{"compound": "reaction MoH2Cp2* + O* → MoH2(cyclo[CCHCHCHCH])(Cp)* + OH* on Mo(111)", "method": "optB88-vdW//rev-vdW-DF2", "remark": "this method puts whole depositions too far uphill", "energy of reaction with all species adsorbed separately [eV]": -1.25}
{"compound": "decomposition of surface-bound SiH2CH2CHCH2 to surface-bound CH2CHCH2 and SiH2 on silicon-terminated NiSi2(111)", "method": "r2SCAN+rVV10//rev-vdW-DF2", "remark": "not checked against measurements", "energy of reaction with all species adsorbed separately [eV]": 0.29}
{"compound": "surface reaction Ti(NH)I* + H* ⟶ Ti(NH)* + HI* on the N/Ti-terminated TiN(100) slab", "method": "rev-vdW-DF2", "remark": "this method puts whole depositions too far uphill", "energy of reaction with all species adsorbed separately [eV]": 2.52}
{"compound": "Si(100)-(2×1), with one H on each dimer atom", "system": "etch step (*Si)2(*SiH)SiH + F2(g) → (*Si)2(*SiH)SiF + HF(g) (F2 replacing H), 1.18 nm² cell", "method": "r2SCAN+rVV10", "remark": "not checked against measurements", "reaction energy from the separated reactants to the separated products [eV]": -6.65, "reaction energy from the separated reactants to the adsorbed products, before desorption [eV]": -7.04, "product desorption energy [eV]": 0.39}
{"compound": "amorphous SiO2 with 1.4 × 10¹⁴ free OH groups/cm²", "system": "etch step (*O)3Si(OH) + HF(g) + HF(g) → (*O)2SiF(OH) + *OH + HF(g) (HF breaking the Si-O back bond, with a second HF as the proton's relay), Si center with Si-O distances of 1.62, 1.64, 1.64 and 1.66 Å before reaction, 1.66 Å bond cleaved, 1.45 nm² simulation cell", "method": "RPBE//r2SCAN+rVV10", "remark": "not checked against measurements; one patch of a glass that a learned potential made; one site of one small amorphous model; other bonds change too; the surface is metastable, as it has a lower form", "reaction energy from separated reactants to separated products [eV]": -1.62, "reaction energy from separated reactants to adsorbed products [eV]": -1.92, "desorption energy of the gas-phase product [eV]": 0.30}
{"compound": "clean (001) surface of C54-TiSi2", "system": "reaction MoCl5 → MoCl4* + Cl* at a full inhibitor layer of pyridine (bound by pyridine → C5H4N* + H*; 3.8 per nm²), less one molecule per cell,, slab cell with a surface area of 1.57 nm²", "method": "r2SCAN+rVV10", "remark": "not checked against measurements; other bonds change too; the inhibitors move aside, over an unknown barrier; the slab has a lower form", "adsorbed-product state energy with respect to the isolated reactants [eV]": -5.52}
{"compound": "dissociation of adsorbed CH3C(C)C(CH)CH3 into adsorbed CH3C(C)C(C)CH3 and H on Ru(10-11)", "method": "r2SCAN+rVV10//rev-vdW-DF2", "remark": "not checked against measurements", "energy of reaction with all species adsorbed separately [eV]": -0.61}
{"compound": "Cu(111) (clean surface)", "system": "reaction HfCp(NMe2)3 → C11H22HfN3* + H* (by C-H scission; HfCp(NMe2)3 = (cyclopentadienyl)tris(dimethylamido)hafnium) at a full inhibitor layer of HCOOH (bound by HCOOH → CHO2* + ½ H2; 6.7 per nm²), slab cell with a surface area of 1.48 nm²", "method": "r2SCAN+rVV10", "remark": "not checked against measurements; the inhibitors move aside, over an unknown barrier", "adsorbed-product state energy with respect to the isolated reactants [eV]": -0.94}
{"compound": "the reaction COH* → OH* + C* on Co/Si-terminated CoSi(100)", "method": "rev-vdW-DF2", "remark": "not checked against measurements; the surface itself rearranges", "energy of reaction with all species adsorbed separately [eV]": -0.45}
{"compound": "reaction Co(acac)* → Co* + acac* on Al/Co-terminated CoAl(110)", "system": "acac: acetylacetonate", "method": "r2SCAN+rVV10//rev-vdW-DF2", "remark": "this method puts whole depositions too far uphill; the energy of spin polarization is rev-vdW-DF2's; the program warned about an electronic state; the slab's lower magnetic state isn't used", "energy of reaction with all species adsorbed separately [eV]": 0.08}
{"compound": "elementary step Al(N(CH3)2)(acac)_ad → Al(acac)_ad + N(CH3)2_ad on the Al/Sc-terminated (111) face of Al3Sc", "system": "acac: acetylacetonate", "method": "RPBE//rev-vdW-DF2", "remark": "this method puts whole depositions too far uphill", "energy of reaction with all species adsorbed separately [eV]": 0.26}
{"compound": "clean (111) surface of Ir", "system": "reaction MoF6 → MoF5* + F* (dissociative adsorption), lateral cell area of 1.02 nm²", "method": "rev-vdW-DF2//r2SCAN+rVV10", "remark": "not checked against measurements; other bonds change too", "E_rxn (product vs. separated reactants) [eV]": -0.15}
{"compound": "the reaction AlH(N(CH3)2)* → AlH* + N(CH3)2* on Al/Rh-terminated RhAl(110)", "method": "r2SCAN+rVV10//rev-vdW-DF2", "remark": "this method puts whole depositions too far uphill", "energy of reaction with all species adsorbed separately [eV]": 0.83}
{"compound": "elementary step CHCCHCHCHC* + * → CHCCH* + CHCHC* on Rh(211)", "method": "RPBE//rev-vdW-DF2", "remark": "not checked against measurements", "energy of reaction with all species adsorbed separately [eV]": 0.07}
{"compound": "a-Si3N4 with an areal density of 4.3 per nm² for NH2 and 4.3 per nm² for NH", "system": "reaction N-H* + Ru(EtCp)(dmpd) → N-Ru(EtCp)* + Hdmpd (Ru(EtCp)(dmpd) = (2,4-dimethylpentadienyl)(ethylcyclopentadienyl)ruthenium) at a full inhibitor layer of acetylacetone (enol) (bound by Hacac + NH2* → C5H7O2* + NH3; 3.4 per nm²), less one molecule per cell,, slab cell with a surface area of 1.16 nm²", "method": "rev-vdW-DF2//r2SCAN+rVV10", "remark": "not checked against measurements; its edge-sharing tetrahedra may be unusually reactive; one patch of a glass that a learned potential made; the separated products may be too high; the slab has a lower form", "reaction energy from the separated reactants to the separated products [eV]": 1.81}
{"compound": "decomposition of the NH adsorbate to H and N adatoms on tungsten (110)", "method": "RPBE//rev-vdW-DF2", "remark": "not checked against measurements", "energy of reaction with all species adsorbed separately [eV]": -0.24}
{"compound": "monolayer MoS2, with one top S in 16 missing", "system": "etch step O3(g) → O (on 3 Mo) + O2 (near the surface, with no covalent bond to it) (O3 breaking its O-O bond), A = 1.40 nm² per surface cell", "method": "HSE06-D3(BJ)//r2SCAN+rVV10", "remark": "not checked against measurements", "product energy with respect to the separated reactants [eV]": -6.18}
{"compound": "reaction Al(iPr-amd)(CH3)* → Al(CH3)* + iPr-amd* on Al-terminated θ-CuAl2(001)", "system": "iPr-amd: N,N'-diisopropylacetamidinate", "method": "rev-vdW-DF2", "remark": "this method puts whole depositions too far uphill", "energy of reaction with all species adsorbed separately [eV]": 0.04}
{"compound": "amorphous Al2O3 surface with an OH density of 7.2 nm⁻²", "system": "reaction [C8H17S]* + MoCl5 → Cl* + [C8H17S]MoCl4 at a full inhibitor layer of 1-octanethiol (bound by OctSH + OH* → C8H17S* + H2O; 4.5 per nm²), less one molecule per cell,, slab cell with a surface area of 1.11 nm²", "method": "rev-vdW-DF2//r2SCAN+rVV10", "remark": "not checked against measurements; one patch of a glass that a learned potential made; the slab has a lower form", "reaction energy from the separated reactants to the separated products [eV]": -0.18}
{"compound": "step TaCl2* + H* → TaCl* + HCl* on Al3Ta(110) with Al termination", "method": "r2SCAN+rVV10//rev-vdW-DF2", "remark": "this method puts whole depositions too far uphill", "energy of reaction with all species adsorbed separately [eV]": 1.69}
{"compound": "amorphous MoO3 with 4.1 OH per nm² (a model of molybdenum's native oxide)", "system": "reaction O-H* + MoCl5 → O-MoCl4* + HCl at a full inhibitor layer of butanethiol (bound by BuSH + OH* → C4H9S* + H2O; 4.1 per nm²), less one molecule per cell,, 1.46 nm² cell", "method": "r2SCAN+rVV10", "remark": "not checked against measurements; one patch of a glass that a learned potential made", "reaction energy from the separated reactants to the separated products [eV]": -0.18}
{"compound": "amorphous TiO2 surface with an OH density of 4.1 nm⁻²", "system": "reaction Mo(MeCp)(CO)2(NO) → Mo(CO)2(NO)* + MeCp* (Mo(MeCp)(CO)2(NO) = dicarbonyl(methylcyclopentadienyl)(nitrosyl)molybdenum), slab cell with a surface area of 1.46 nm²", "method": "optB88-vdW//r2SCAN+rVV10", "remark": "not checked against measurements; one patch of a glass that a learned potential made", "reaction energy from the separated reactants to the adsorbed products, with the surface annealed [eV]": -0.38}
{"compound": "the reaction SiFI* → SiI* + F* on Ni-terminated δ-Ni2Si(100) (axes b < a < c)", "method": "rev-vdW-DF2", "remark": "not checked against measurements; an adsorbate has partly split; a bond is so stretched that an adsorbate may be little more than its pieces", "energy of reaction with all species adsorbed separately [eV]": 0.79}
{"compound": "amorphous HfO2 surface with an OH density of 6.7 nm⁻²", "system": "reaction O-H* + HfI4 → O-HfI3* + HI at a full inhibitor layer of acetylacetone (enol) (bound by Hacac + OH* → C5H7O2* + H2O; 3.3 per nm²), less one molecule per cell,, slab cell with a surface area of 1.19 nm²", "method": "ωB97M-V//r2SCAN+rVV10", "remark": "not checked against measurements; one patch of a glass that a learned potential made; the separated products may be too high", "reaction energy from the separated reactants to the separated products [eV]": -1.64}